Formula & Space group & Functional & Result \\
\hline
Ca4Bi2O & I4/mmm & r2SCAN+rVV10 & mean Bader basin volume (Ca) 14.6 Å³; mean Bader basin volume (Bi) 53.8 Å³; mean Bader basin volume (O) 16.7 Å³ \\
MnFe14Si & Cmmm & r2SCAN & mean Bader basin volume (Mn) 11.1 Å³; mean Bader basin volume (Fe) 11.6 Å³; mean Bader basin volume (Si) 14.1 Å³ \\